VMoPt12Pd2 (space group I4/mmm) | MS1 (remark: doubtful: it includes the strain energy of another functional's geometry) | energy of mixing from VPt6Pd and MoPt6Pd in the P4/mmm structure: -0.227 meV/atom